{"formula": "ordered Ga0.75Al0.25P", "sg": "I-42m, #121", "case": "vanadium substituting for Ga", "xc": "r²SCAN, against HSE06's band edges", "donor CTL below the CB minimum [eV]": 2.14, "acceptor ionisation energy (EA − EV) [eV]": 1.83, "trap depth of the deepest defect level, relative to the nearest band edge [eV]": 0.45}
{"formula": "La3Ru2B2N3", "sg": "I4/mmm", "case": "neutral N vacancy", "xc": "r2SCAN", "net moment change per monovacancy (ΔM_vac) [Bohr magnetons]": 1.08}